First-principles data

1. [MoO3(C6H5O3)(H2O)]⁻(aq), distorted octahedral, singlet, ligand bound by 1 carbonyl O and 1 phenolic O; ligand, in any protonation state: maltolate: B3LYP-D4/C-PCM with no outer waters Mo–O_phenolic distance 2.125 Å, d(Mo–O, ligand carbonyl) 2.266 Å, r_min(Mo–O_oxo) 1.739 Å, r_max(Mo=O) 1.748 Å, d(Mo–OH2) 2.520 Å
2. the reactant complex of the gas-phase protolysis Hf(N(CH3)2)4 + HCOOH → Hf(N(CH3)2)3(HCOO) + HN(CH3)2, singlet: PBE0-D3(BJ)//ωB97X-D3(BJ) (remark: not checked against measurements) ΔH_298 with respect to the isolated reactants -46.6 kJ mol⁻¹